DFT results

HNMe2 adsorbed on Si(111), with one OH on each top Si atom, coverage 0.87 per nm², intact
functional: r2SCAN+rVV10
remark: not checked against measurements; an idealized termination
binding energy to the surface (negative if bound): -0.86 eV

reaction Ni(dmap)2* → Ni(dmap)* + dmap* on Al/Ni-terminated NiAl(110) precovered with 21.9 Ni per nm², 1.64 nm² cell, dmap: 1-dimethylamino-2-propoxide
functional: optB88-vdW//rev-vdW-DF2
remark: the same calculation in rev-vdW-DF2 missed its lab check on clean surfaces' barriers; the program warned about an electronic state; the clean surface was searched harder than the layer; DFT didn't follow the whole path; it binds differently on the clean surface; the clean surface's value is doubtful
ΔE<sub>TS</sub> relative to the clean surface (gas-phase reference for both): -1.17 eV

ZnInGaO4 [R3m], Re on In's site, ordered model, charge +1, 3 unpaired electrons, no free-carrier scattering, 1e20 defects/cm³
functional: r2SCAN + T-matrix and Boltzmann transport
remark: this method missed its lab check on dopants that give free carriers; leaves out scattering by the defect's spin or reorientation; the real, disordered material conducts heat much less well
average mass-only phonon-defect scattering rate at 0.5 THz: 0.0064 ns⁻¹
average mass-only phonon-defect scattering rate at 1 THz: 0.11 ns⁻¹
average mass-only phonon-defect scattering rate at 1.5 THz: 0.75 ns⁻¹
average mass-only phonon-defect scattering rate at 2 THz: 6.2 ns⁻¹
average mass-only phonon-defect scattering rate at 3 THz: 15 ns⁻¹
average mass-only phonon-defect scattering rate at 4 THz: 29 ns⁻¹

GeSe<sub>2</sub> in non-crystalline form, reaction Ge-Se + HCl → Ge-Cl + H-Se of one molecule with one Ge-Se bond, at one 2.38 Å bond picked as typical, with the attacked Ge bonded to 4 Se, and the leaving Se to 2 Ge at an angle of 80° to the bond
functional: transition-state theory on r2SCAN+rVV10
remark: not checked against measurements; a learned potential made the glass; the highest of 2 saddles; no tunnelling or back reaction
lg A at 900 °C (prefactor A in s⁻¹, incl. ZPVE contribution): 11.9

hydroxylated monoclinic HfO2(-111), with 2.3 terminal OH and 2.3 bridging OH per nm², Br atom (bonded to Si) of intact adsorbed SiBr4, coverage 0.76 per nm²
functional: HSE06 ΔSCF on r2SCAN+rVV10 geometries
remark: its lab check passed, but had no case like this; partly dissociated, with a bond stretched by over 18%; at best metastable, as a reacted form is lower
binding energy E<sub>b</sub> of the bromine 3d5/2 level with respect to the vacuum level of the surface without adsorbates (calibrated to one measured line): 73.86 eV

α-Al<sub>2</sub>O<sub>3</sub>, pair made of an Y dopant on an Al site and an O-site vacancy, charge -1, spin 1/2, about C1 symmetry, nucleus: O with 3 Al at 1.80 to 1.92 Å and 1 Y at 2.27 Å, 2.27 Å from the atom with the most spin
functional: DD-PBE0 on HSE06 geometries
isotropic part of the ¹⁷O hyperfine tensor: -22.0 MHz
axial component of the ¹⁷O hyperfine tensor, (A∥ − A<sub>iso</sub>)/2: -4.82 MHz
¹⁷O nuclear quadrupole coupling e²Qq/h: 2.94 MHz
net spin within the atom's Voronoi cell: 0.042 electrons

gas-phase abstraction Ir(acac)(CO)2 + O → Ir(CH3C(O)CHC(CH2)O)(CO)2 + OH, acac: acetylacetonate
functional: PBE0-D3(BJ)//ωB97X-D3(BJ)
remark: the same calculation in ωB97M-V missed its lab check on transition metals' reaction enthalpies
ΔH<sub>rxn</sub> at 298 K: -44.0 kJ mol⁻¹

C dangling bond (three Si back bonds) near the interface of SiO<sub>2</sub> with the polar faces of 4H-SiC, 0.8 Å into the 4H-SiC from interface 2, the C face, (000-1), of 4H-SiC against SiO2, total charge 0, reaction: C-H + HCl → C-Cl + H2
functional: HSE06 hybrid DFT
remark: one path at one site in one model; the reactants have a lower arrangement; the products have a lower arrangement; not checked against measurements
reaction energy (negative = exothermic): 4.40 eV

single Mo interstitial in bond-switching amorphous SiO<sub>2</sub> of ordinary density, charge +2, Fermi level at mid-gap, mean over cells' lowest sites
functional: DD-PBE0 on r2SCAN geometries
remark: not checked against measurements; the glass is a bond-switching model
solution energy relative to a free Mo atom: -1.70 eV

PFO* → PF* + O* on Rh(100)
functional: harmonic transition-state theory on rev-vdW-DF2
remark: this method missed its lab check on barriers
log10 k<sub>f</sub>(200 °C) in s⁻¹: 1.0
log10 k<sub>f</sub>(300 °C) in s⁻¹: 3.1
log10 k<sub>f</sub>(400 °C) in s⁻¹: 4.6
log10 of the site-normalized backward rate constant in s⁻¹ at unit coverages, 300 °C: -0.7

decomposition of adsorbed SiFCH<sub>3</sub> to adsorbed CH<sub>3</sub> and adsorbed SiF on Co/Si-terminated CoSi<sub>2</sub>(110)
functional: r2SCAN+rVV10//rev-vdW-DF2
remark: not checked against measurements
energy change of the surface reaction, each species adsorbed on its own: -0.27 eV

aqueous cleavage of the Si-Si bond of Si(OH)-Si at a corner of a ten-atom cage cut from silicon and capped with H, as on a (111) face (a cluster model of silicon) by acid hydrolysis with H3O⁺, 3 further explicit waters, etchant at 1 mol/L, direct path with no adduct
functional: r2SCAN-D4/SMD//B3LYP-D4
remark: this method missed its lab check; the change with temperature is unreliable; probably too high, as the hydronium must stay beside the bond
log10 of the Eyring rate constant per bond (s⁻¹) at 80 °C and 1 M etchant: -11.5
log10 of the Eyring rate constant per bond (s⁻¹) at 160 °C and 1 M etchant: -9.1

α-cristobalite SiO2(101) with 4.9 single silanols per nm², band of the rock of CH3 bonded to N (mixed with the antisymmetric deformation of CH3 bonded to N; the highest in wavenumber of 3 such; 3 modes per cell) at the reacting site after the step B-O-H* + Hf(NMe2)4 → B-O-Hf(NMe2)3* + HNMe2 (earlier: BCl3 binds at O-H and loses Cl as HCl, then H2O replaces the grafted group's Cl with OH, releasing HCl (twice)), 1.6 nm² cell
functional: rev-vdW-DF2
remark: not checked against measurements; the product may have lower forms
infrared intensity per cell for polarization perpendicular to the surface: 28 km/mol

a-GaZnO (Ga:Zn = 1:5), O atom (neighbours Zn at 1.77 Å (which has 2 O), Zn at 1.91 Å (4 O), Zn at 1.92 Å (4 O); 3.07 Å from the defect) at an O vacancy (charge +2; the missing O was bonded to 1 Ga and 2 Zn; nearest metals Ga at 1.8 Å, Zn at 2.1 Å, Zn at 2.5 Å, Zn at 3.2 Å and Zn at 3.6 Å), 1 eV broadening, energy scale calibrated to ZnO's measured peak
functional: LAK with a full core hole on r2SCAN geometries
remark: such values missed their lab check; a learned potential made the glass
O K-edge XANES onset energy at σ = 0.25 Mb: 531.00 eV
O K-edge absorption centroid position in the 528–548 eV window: 538.71 eV
X-ray absorption peak energy E<sub>p</sub> (O K edge, 1st of 3 peaks): 532.7 eV
O K-edge XAS peak position (peak 2 of 3): 536.9 eV
energy position of peak 3 of 3 in the O K-edge absorption spectrum: 545.0 eV

non-crystalline In–Ga–Zn oxide with [In]:[Ga]:[Zn] = 3:2:1, O atom (bonded to 3 In; 3.48 Å from the defect) at an O vacancy with one H 2.4 Å away (charge -1; as H on metal; the missing O was bonded to 1 In, 1 Ga and 2 Zn; the metals nearest to the vacant site are In at 1.7 Å, In at 1.9 Å, Ga at 2.5 Å, In at 2.5 Å and In at 3.4 Å)
functional: r2SCAN meta-GGA
remark: not checked against measurements; a learned potential made the glass; it may ionize in a larger cell; metals trap two of the electrons, and in HSE06 such forms are almost never as stable as charge +1; without the cell's charged background, about 0.2 eV higher per unit of positive charge; with the core hole its sign may differ
initial-state O 1s core-level binding energy shift relative to the O average in the defect-free film: -0.85 eV
initial-state oxygen 1s core-electron binding energy minus that of the same atom without the defect: -0.20 eV

gas-phase abstraction from PtCl2(CO)2 by GeH3 to form PtCl(CO)2 and GeH3Cl
functional: PBE0-D3(BJ)//ωB97X-D3(BJ)
remark: the same calculation in ωB97M-V missed its lab check on activation energies; strong spin-orbit coupling is left out
activation enthalpy at 298 K relative to the separated reactants on the doublet surface: -34.3 kJ mol⁻¹

HfN [Fm-3m], substrate-free layer, 1.35 nm thick, parallel to the (100) plane, 6 atomic layers, 300 K, current along [011]
functional: RPBE on rescaled r2SCAN geometries
remark: not checked against measurements
ballistic conductance per width G/W at -0.2 eV relative to the Fermi level: 15.9 G₀/nm
ballistic conductance per width G/W at -0.1 eV relative to the Fermi level: 15.7 G₀/nm
ballistic conductance per width G/W at +0.1 eV relative to the Fermi level: 16.0 G₀/nm
ballistic conductance per width G/W at +0.2 eV relative to the Fermi level: 16.4 G₀/nm

ordered In<sub>0.5</sub>Ga<sub>0.5</sub>As, primary In recoil, CuAu-ordered zinc blende structure, bonded to 4 As, 144-atom cell at 0 K, kicked along [0.59 -0.24 1], 47° from pointing at a bonded neighbour, on a line that passes 1.1 Å from the As atom 4.7 Å ahead, one trajectory after a recoil of 13.1 eV
functional: PBEsol on r2SCAN geometries
remark: not checked against measurements
highest potential energy of any trajectory frame, referenced to the ideal crystal: 9.21 eV

polar o-Hf<sub>0.25</sub>Zr<sub>0.75</sub>O<sub>2</sub> with 6.25% of the cations replaced by Ga and 1.56% of the O sites left vacant as compensation, stress-free, one quasi-random Zr23Hf7Ga2O63 cell
functional: HSE06 hybrid DFT
remark: not checked against measurements
average ion-clamped dielectric constant ε<sub>∞</sub>: 4.56

2H-MoS2 (P63/mmc) with As on 1.56% of the S sites (5.8×10²⁰ cm⁻³), bulk layered crystal, periodic array of neutral dopants, at the undoped r2SCAN+rVV10 lattice, no spin-orbit coupling
functional: LAK on r2SCAN+rVV10 geometries
remark: not checked against measurements
scattering potential of the dopant for valence band holes (product of cell volume and r.m.s. matrix element, wave vector change 0.57 Å⁻¹, 0.48 eV from the band edge): 59 eV Å³

W diffusion along the coincidence-site-lattice interface between Rh(111) and Ta-terminated WC-structured TaN(0001), matched at 16:13 surface cells, rotated by 13.9°, TaN strained by 1.5% and 1.5%
functional: RPBE
remark: the same calculation in r2SCAN missed its lab check; an idealized interface; metastable, as the host can rebuild around the defect
ΔE<sub>seg</sub> (reference: most stable solute site in bulk Rh, negative = segregation favored): 0.19 eV

C [Fd-3m], Al on C's site next to Mg on C's site, charge +1, spin 1, about C3v symmetry, nucleus: C with 4 C at 1.49 to 1.55 Å, 1.49 Å from the atom with the most spin, mean of 3 alike
functional: r2SCAN on HSE06 geometries
net spin within the atom's Voronoi cell: -0.003 electrons

bare β-Ga2O3(010), O atom (bonded to C, and to 2 Ga of the surface) of intact adsorbed acetic acid, coverage 0.73 per nm²
functional: r2SCAN ΔSCF on r2SCAN+rVV10 geometries
remark: its lab check passed, but had no case like this; the surface is metastable, as it has a lower form; at best metastable, as a reacted form is lower; a bond of the surface opens
binding energy E<sub>b</sub> of the oxygen 1s level with respect to the vacuum level of the surface without adsorbates (calibrated to one measured line): 537.32 eV
ΔBE(O 1s) vs. the substrate peak: 0.98 eV
initial-state O 1s chemical shift referenced to the substrate signal: 0.67 eV
ΔBE_final(O 1s) vs. substrate peak: 0.31 eV

an SnS-type monolayer of Ge2STe (Ge and S above, Ge and Te below), relaxed from a polar start
functional: DFT (PBEsol)
remark: not checked against measurements; another form is lower than the polar one
armchair lattice parameter a<sub>ac</sub>: 4.245 Å
a<sub>zigzag</sub>: 3.961 Å
height difference h between the uppermost and lowermost atomic planes: 2.69 Å
off-center displacement of the metal ions along the armchair axis: 0.353 Å
electrostatic potential difference (top vacuum minus bottom vacuum): -0.082 V

h-BN [P6<sub>3</sub>/mmc], pair made of a C dopant on a B site and a H interstitial, at the measured lattice, charge 0, atom: C with 1 H at 1.09 Å and 3 N at 1.48 Å, part of the defect
functional: r2SCAN meta-GGA
ground-state q<sub>Bader</sub>(C): 1.04 e

a-InZnO (In:Zn = 1:3), Zn atom (neighbours O at 1.91, 1.99 and 2.07 Å; H at 1.62 Å; nearest metal Zn at 2.74 Å; 1.62 Å from the defect) at interstitial H (charge -1; as H on metal; nearest metals Zn at 1.6 Å, Zn at 1.7 Å, Zn at 2.0 Å, Zn at 2.6 Å and Zn at 3.4 Å)
functional: HSE06 ΔSCF on r2SCAN geometries
remark: not checked against measurements; a learned potential made the glass; usually not the lowest form at this charge; without the cell's charged background, about 0.2 eV higher per unit of positive charge
ΔE<sub>B</sub>(Zn 2p) with respect to the pristine-film Zn average: -0.09 eV

the aqueous cleavage of the Si-N bond of Si(OPO(OH)2)(OH)2-NHSiH3 (a cluster model of nitride in phosphoric acid) by HF2⁻ with NH4⁺, 3 further explicit waters, etchant at 1 mol/L, its parts already together, associative path
functional: ωB97M-V/SMD//B3LYP-D4
remark: this method missed its lab check; the change with temperature is unreliable; ωB97M-V's Si-N barriers are far below those from measured etch rates
overall free-energy barrier ΔG‡ (80 °C, largest climb from the reactants or any earlier minimum): 32.7 kJ mol⁻¹
per-bond log10 TST rate (rate in s⁻¹) for 1 M preassociated etchant at T = 80 °C: 8.0

wurtzite-phase Al<sub>0.67</sub>Sc<sub>0.33</sub>N(0001) layer between two platinum (111) contacts held at the same potential, 8 cation planes thick, ordered alloy with zigzag chains of the rarer cation, fcc Pt strained to fit the film, abrupt single-domain model, with Ti in place of the metal of the electrode's first plane at its top interface
functional: TASK on r2SCAN+rVV10 geometries
remark: not checked against measurements; an electrode reconstructed
polarisation-induced change in mean electron barrier Δφ<sub>n</sub> (both interfaces, up state minus down state): -0.04 eV

aqueous peracetic acid oxidation of Si–H in Si(SiH<sub>3</sub>)F<sub>2</sub>-H with HF present, a cluster model of Si, 3 further explicit waters, etchant at 1 mol/L, its parts already together, multistep oxidation
functional: ωB97M-V/SMD//B3LYP-D4
remark: this method missed its lab check
E<sub>elec</sub>(RC) rel. to isolated reactants: -31.1 kJ mol⁻¹
electronic energy of the first saddle point (Si–O bond making with 3 H transfers) relative to the separated-reactant asymptote: -12.7 kJ mol⁻¹
electronic energy of the intermediate (IM, adduct) relative to the separated-reactant asymptote: -21.8 kJ mol⁻¹
TS2 electronic energy relative to separated reactants (H-O forms, Si-H breaks, O-O breaks, H transfer): 28.7 kJ mol⁻¹
electronic energy change from the isolated reactants to the product complex: -505.8 kJ mol⁻¹

clean Si<sub>0.75</sub>Ge<sub>0.25</sub>(001)-2×1, gain peak (mostly the antisymmetric P-H stretch of PH2 bonded to Si) in the infrared difference spectrum (after less before, reacting groups only, field normal to the surface, 20 cm-1 line width) of the step PH3(g) → PH2* + H* (at the two atoms of one dimer (bare Si and bare Si)), 2.4 nm² cell
functional: r2SCAN+rVV10
remark: not checked against measurements; the product may have lower forms
IR intensity gain per cell, expressed as a single line of equal peak height: 3.3 km/mol

adlayer of iPr-amd on Al/Cu-terminated θ-CuAl2(101), 1.88 nm² cell, iPr-amd: N,N'-diisopropylacetamidinate
functional: rev-vdW-DF2
remark: not checked against measurements; the surface itself rearranges; at best metastable in rev-vdW-DF2; may be far too high, as forms that rebuild the surface were set aside
integral formation energy per adsorbate at 2.7 nm⁻² coverage, vs. CH<sub>4</sub>(g), NH<sub>3</sub>(g) and H<sub>2</sub>(g): 6.68 eV

HCOOH* → COOH* + H* on acac-precovered Ir(111) (1.9 acac/nm²), 1.61 nm² cell, acac: acetylacetonate
functional: optB88-vdW//rev-vdW-DF2
remark: the same calculation in rev-vdW-DF2 missed its lab check on clean surfaces' barriers; any barrier to entering the layer is left out
TS energy vs. gas-phase reactant: -0.27 eV